First-principles data

When copper manganese oxide (CuMnO₂) (C2/m, #12) (sheared by +5.4% between the [001] and [010] axes) is calculated with DFT (PBEsol) (remark: not the ground state), the net magnetic moment μ is 1.00 Bohr magnetons per atom.
We ran optB88-vdW on scandium cobalt ruthenium oxide (Sc₂CoRuO₆) (C2/m, #12) and found that its net magnetic moment μ is 0.29 Bohr magnetons per atom.
We ran DFT (PBEsol) on PdCoNi₂ intermetallic (F4̄3m, #216) and found that its net magnetic moment μ is 0.86 Bohr magnetons per atom.
We ran DFT (r2SCAN) on BaMnC2O6 (R-3c) and found that its net magnetic moment μ is 0.50 Bohr magnetons per atom.